DFT results

α-cristobalite SiO2(101) with 4.9 single Si-OH groups per nm², reaction O-Ni(iPr-amd)* + H2 → O-NiH* + HiPr-amd (co-reactant's ligand exchange; following O-H* + Ni(iPr-amd)2 → O-Ni(iPr-amd)* + HiPr-amd; the grafted Ni is bonded to one O and one OH of the surface; iPr-amd = N,N'-diisopropylacetamidinato), lateral cell area of 1.63 nm² by RPBE//r²SCAN+rVV10 (remark: not checked against measurements; the reference surface isn't in its lowest form; the reference surface relaxed to a lower form; the surface has already gained unpaired spins) → adsorption energy before reaction (negative if bound) 0.20 eV